At the PBE level, ScBN2 (space group Cm) (+2% biaxial strain in the (001) plane, other dimensions held) shows a ΔE vs. the undeformed cell of 8.777 meV/atom and an average in-plane normal stress (+ tensile, − compressive) of 7.183 GPa.